Simulation summary

r²SCAN predicts that the Li4OsH6(10-10) surface in R-3c has a surface energy of 0.71 J m-2.
r2SCAN+rVV10 gives the double perovskite Cs2AgAsCl6(110) surface a surface energy of 0.32 J m-2.
r2SCAN+rVV10 gives the Y2Zn2Te(10-13) surface in P-6m2 a surface energy of 1.16 J m-2.
r²SCAN predicts that the Sc2Ni4Ga3(011) surface in Cmce (no spin) has a surface energy of 1.66 J m-2.
r²SCAN predicts that the Sc3TaCo4(103) surface in P4/mmm has a surface energy of 2.24 J m-2.
r²SCAN predicts that the Ag3ZnIn(100) surface in P21/m has a surface energy of 0.82 J m-2.
r²SCAN predicts that the Ca4Au5Ge3(10-11) surface in P-6m2 (remark: perhaps lowered by a distortion) has a surface energy of 0.84 J m-2.
r²SCAN predicts that the (11-20) surface of BaAuSi in P-6m2 has a surface energy of 0.78 J m-2.
r²SCAN gives the (021) surface of NbPd7 in Cmmm a surface energy of 1.64 J m-2.
r²SCAN predicts that the TlSe-type TlInS2(110) surface in I4/mcm has a surface energy of 0.16 J m-2.
GGA-PBEsol predicts that the ScTi2Al5(100) surface in P4/mmm has a surface energy of 1.77 J m-2.
r²SCAN predicts that the bct Fe3B(100) surface has a surface energy of 2.63 J m-2.
r²SCAN gives the (110) surface of MnNiAl2 in P4/mmm a surface energy of 1.76 J m-2.
r²SCAN gives the Nb4NiGe(221) surface in P4/mcc (no spin) a surface energy of 2.48 J m-2.
r2SCAN+rVV10 predicts that the (101) surface of PbSe3 in P21/m has a surface energy of 0.24 J m-2.
r2SCAN+rVV10 predicts that the ZnTiNb2O8(221) surface in C2/c has a surface energy of 1.15 J m-2.
r²SCAN predicts that the (110) surface of Cu4AuAl in C2/m has a surface energy of 1.52 J m-2.
r²SCAN gives the SrMg2Ga2N4(110) surface in P4/m a surface energy of 1.26 J m-2.
r2SCAN+rVV10 gives the (0001) surface of Ni2BiTe in P-6m2 (no spin) a surface energy of 0.58 J m-2.
r²SCAN predicts that the Ti2TaC2(10-1) surface in C2/c has a surface energy of 2.13 J m-2.
r²SCAN predicts that the Sr3Ga2O6(11-20) surface in R-3m has a surface energy of 1.05 J m-2.
r²SCAN gives the Pd7Ag(100) surface in Fm-3m a surface energy of 1.67 J m-2.
r²SCAN gives the Ti4V3(20-1) surface in P21/m a surface energy of 2.17 J m-2.
r²SCAN predicts that the Ga2GeTe(110) surface in I-42d has a surface energy of 0.59 J m-2.